Simulation summary

compound, space group, case, functional, remark, result
Ti5NbAl2C4, P3m1, "neutral Nb vacancy, 48-atom cell", r2SCAN+SOC, -, DOS within ~0.4 eV of E_F 0.334 states/eV per atom
rhombohedral BaSrZn₂, R3m, -, HSE06, -, DOS within ~0.4 eV of E_F 0.815 states/eV per atom
cubic Mg₃AuN, Pm3̄m, "neutral N vacancy (V_N), periodic cell with 40 atoms", MS-B86bl, doubtful, DOS within ~0.4 eV of E_F 0.306 states/eV per atom
triclinic Hf₆Ir₅Rh, P1̄, "neutral Ir-on-Hf antisite defect (Ir_Hf) (site 1 of 3), periodic cell with 24 atoms", r2SCAN, -, DOS within ~0.4 eV of E_F 0.480 states/eV per atom
cubic Fe₁₃Si₃, Pm3̄m, "neutral Fe vacancy (V_Fe) (site 2 of 4), periodic cell with 32 atoms", HSE06, -, DOS within ~0.4 eV of E_F 0.390 states/eV per atom; spin polarisation of the electronic states near the Fermi level -36.14 %; cell spin magnetic moment 65.74 μ_B; largest local spin magnetic moment μ_spin 3.026 μ_B
orthorhombic Sr₅Bi₃O, Fmmm, "neutral Sr-on-Bi antisite defect (Sr_Bi) (site 1 of 3), periodic cell with 36 atoms", r2SCAN, "doubtful: the average over energy may be far from the value at the Fermi level itself, and can even change the other way", DOS within ~0.4 eV of E_F 0.229 states/eV per atom
orthorhombic Nb₆WIr, Amm2, "Sn-on-Nb substitution (Sn_Nb) (site 2 of 4), Sn doping level: 4.17%", r2SCAN, -, DOS within ~0.4 eV of E_F 0.637 states/eV per atom
HfZr2NbN4, P2/m, "O substituting for N (next to 2 Hf, 1 Nb and 3 Zr), 1 in 16", r2SCAN, -, DOS within ~0.4 eV of E_F 0.344 states/eV per atom